First-principles data

* CsCl-type AgCd, (211)-oriented surface: r2SCAN (remark: perhaps lowered by a distortion) surface energy σ 0.8 J/m2
* massicot (OPb): G₀W₀@r2SCAN (with r2SCAN's spin-orbit coupling added) calculated smallest direct gap from G0W0 with spin-orbit coupling 3.38 eV, calculated difference between the direct and fundamental band gaps (G0W0+SOC) 0.31 eV
* Br₆Cs₃Cu₂ in I4/mmm: r2SCAN formation enthalpy -1.3 eV/atom
* AlInN₂ in Pna2₁, H interstitial: a hydrogen-like model (on r2SCAN's band mass) (remark: a hydrogen-like estimate) donor energy level below the bottom of the conduction band 0.03 eV, deepest defect transition level, from the nearer of the VBM and CBM 0.03 eV
* NbPV in Pnma: r2SCAN volume per atom 14 Å³/atom
* Ge₂Ni₄Zr in P4₂/mnm, (101)-oriented surface, without spin polarization: r2SCAN vacuum work function 3.9 eV
* InRh₃Sc₂ in R3̄m: r2SCAN vF (rms) 3.89 10⁵ m/s, intraband plasma frequency for a-axis polarisation 3.17 eV, plasma frequency for light polarized along b 3.17 eV, c-axis plasma frequency 5.11 eV
* Na2Zn2S3 in C2/c: r2SCAN+rVV10 volume per atom 20 Å³/atom
* vysotskite (PdS): r2SCAN (remark: +0.53 eV and +1.00 eV on other faces) r2SCAN adsorption energy of H relative to that of CO 1.02 eV
* V12Sn3Si in Pmmm: r2SCAN bulk modulus B0 152 GPa
* Bi₂Cl₃I₆Rb₃ in P3̄m1, (101̄2)-oriented surface: r2SCAN+rVV10 surface energy σ 0.2 J/m2
* CdMg₂Se₂Te in Cc: r2SCAN+rVV10 volume per atom 29 Å³/atom
* HgMg₄Se₅ in P3m1: a fit to the RPA's screening (on r2SCAN's bands) inverse screening radius 1.13 Å⁻¹
* Li₂O₁₁Ta₄ in R3̄c, (011̄2)-oriented surface: r2SCAN+rVV10 (remark: about 1.8 eV less on a face of like energy) semilocal EA 4.54 eV, E_vac − E_VBM (semilocal DFT) 8.52 eV
* CoSiTm in P4/nmm: r2SCAN density 8.55 g/cm³, energy above the convex hull of competing phases -30 meV/atom, Fermi-level density of states 0.50 per eV per atom
* ReTa₂Tc in Fm3̄m: r2SCAN bulk modulus B0 286 GPa
* AlP₃Pt₇Sr₂ in I4̄m2: r2SCAN bulk modulus B0 157 GPa
* GdHfRh2 in Fm-3m, elements: metals: r2SCAN lowest formation energy of an AB + BA antisite defect pair -0.83 eV
* Se₂Sn in Fdd2: r2SCAN+rVV10 density 4.49 g/cm³, energy above the convex hull of competing phases 84 meV/atom, crystal binding energy relative to isolated atoms 3.32 eV/atom; vs expt.: Se2Sn (P-3m1): cohesive energy = 3.03 eV per atom (heats of formation); Se2Sn (trigonal, P-3m1): density = 6.01 g/cm³
* Be2Sn2AsP3 in C2, In on Sn's site: a hydrogen-like model (on r2SCAN's band mass) (remark: a hydrogen-like estimate) acceptor level above the VBM 0.03 eV, deepest defect transition level, from the nearer of the VBM and CBM 0.03 eV
* Al₁₈In₁₇P₃₆V in Pm: PBEsol volume per atom 23 Å³/atom
* N₃Zr₄ in C2/m: PBEsol formation enthalpy -1.7 eV/atom
* LiMnI3 in R-3: r2SCAN+U+rVV10 density 4.73 g/cm³, energy above the convex hull of competing phases 30 meV/atom
* AlGe₃Ru₄ in P4/mmm, (001)-oriented surface: RPBE ΔE_N (RPBE) 1.07 eV